formula, system, method, remark, quadrupole coupling C_Q of ¹⁷O [MHz]
amorphous InGaZnO4 cooled from the melt at 3 K/ps, "O atom (bonded to 1 In, 1 Ga and 2 Zn; 2.87 Å from the defect) at an O vacancy holding one H (charge +1; as H on metal; the missing O was bonded to 2 Ga and 2 Zn; nearest metals Zn at 1.6 Å, Zn at 2.2 Å, Ga at 2.3 Å, Ga at 2.6 Å and Ga at 3.5 Å)", HSE06 on r²SCAN geometries, such values missed their lab check; a learned potential made the glass, -3.07